Calculated properties

* RuPS [P21/c]: r²SCAN static dielectric constant 23
* As4 Hg1 Mg1 Sn2 [#82]: r2SCAN+rVV10 mean phonon frequency 154 cm-1, Debye temperature of the mean phonon frequency 295 K, widest phonon gap 50 cm-1, zero point energy 28.6 meV/atom, isochoric specific heat at 298 K 0.247 J/(g K)
* O11 Tb2 Te4 [#15], at a temperature of 300 K: r²SCAN median speed (heat carriers along the best direction) 2.0 km/s, median lifetime (heat carriers along the best direction) 12 ps
* delafossite LuAgO2, at a temperature of 600 K: r²SCAN median free path (heat carriers) 13 nm, median speed (heat carriers) 2.5 km/s, median lifetime (heat carriers) 5.0 ps
* Ba2 Pt1 Se1 [#166], at a temperature of 600 K: r2SCAN+rVV10 lattice thermal conductivity within one 100 nm grain (a) 1.2 W/(m K), lattice thermal conductivity within one 100 nm grain (b) 1.2 W/(m K), lattice thermal conductivity within one 100 nm grain (c) 1.1 W/(m K)
* BaAuGe3 [I4mm]: r²SCAN superconducting temperature at other mu star (0.10) 0.59 K, superconducting temperature at other mu star (0.16) 0.00 K
* Hf1 Pb1 S3 [#62], at a temperature of 300 K: r2SCAN+rVV10 median speed (heat carriers along the best direction) 1.5 km/s, median lifetime (heat carriers along the best direction) 7.7 ps
* Ag1 Er1 Si1 [#189]: HSE undoped Seebeck coefficient with scattering by density of states (300 K) -26 μV/K, undoped Seebeck coefficient with scattering by density of states (600 K) -33 μV/K, undoped Seebeck coefficient with scattering by density of states (900 K) -30 μV/K
* AgAlSiTe4 [I-4], electrons: r2SCAN + spin-orbit coupling Seebeck coefficient at 900 K (doping 1e+18 per cm³) -554 μV/K, Seebeck coefficient at 900 K (doping 1e+19 per cm³) -360 μV/K, Seebeck coefficient at 900 K (doping 1e+20 per cm³) -179 μV/K, Seebeck coefficient at 900 K (doping 1e+21 per cm³) -80 μV/K
* Rb2 Te2 [#189]: r2SCAN and r2SCAN+rVV10 (remark: signs depend on the cell's orientation) ions' part of the Pockels coefficient (r11) -0.17 pm/V
* potassium sulfamate (KNH2SO3) [#57]: r²SCAN (remark: without LO-TO splitting) highest zone-center phonon frequency 3479 cm-1
* MgZnO2 [Pna21], holes: r2SCAN + spin-orbit coupling Seebeck coefficient at 600 K (doping 1e+18 per cm³) 826 μV/K, Seebeck coefficient at 600 K (doping 1e+19 per cm³) 627 μV/K, Seebeck coefficient at 600 K (doping 1e+20 per cm³) 429 μV/K, Seebeck coefficient at 600 K (doping 1e+21 per cm³) 235 μV/K